Calculated properties

crystal; space group; system; theory; remark; result
2H-CuO2Sc; P63/mmc, hexagonal; applied [0001]–[11-20] shear of +3.38%; r2SCAN; -; "E(ε) − E(0) 0.936 meV/atom; shear stress τ 0.681 GPa"
Ta7W; Cmmm; -; EAM (force field); without LO-TO splitting; ω_max(Γ) 165 cm^-1